Simulation summary

At the TASK level, a Si vacancy near the SiO2/SiC (4H) interface on the polar faces, structure model 3 (3.2 Å into the 4H-SiC from interface 1, the Si face, (0001), of 4H-SiC against SiO2, at a site bonded to 4 C) (remark: one site in one model; the same calculation in HSE06 missed its lab check) shows an ε(-1/-2) − E_VBM, 4H-SiC of 1.56 eV and an ε(-2/-3) − E_VBM, 4H-SiC of 2.45 eV.
According to HSE, an N-containing O vacancy near the Al2O3 interface with the 4H-SiC(0001) face (0.8 Å into the amorphous Al2O3 from interface 1, the Si face, (0001), of 4H-SiC against Al2O3) (remark: one site in one model; includes a wider rearrangement of the stack; this method missed its lab check) has an ε(0/-1) − E_VBM, 4H-SiC of 0.95 eV.